According to r2SCAN+rVV10, a single Mn atom adsorbed on the Ta(110) surface at a biaxial tensile strain of 1.5% has a nearest-neighbor Ta distance at the lowest-energy site of 2.65 angstrom, a height above the topmost atom of the clean surface at the most stable adsorption site of 1.97 angstrom, a Bader partial charge at the energetically preferred site of -0.04 e and an adatom local spin magnetic moment, magnitude, by Hirshfeld analysis at the energetically most favorable site of 4.15 μB.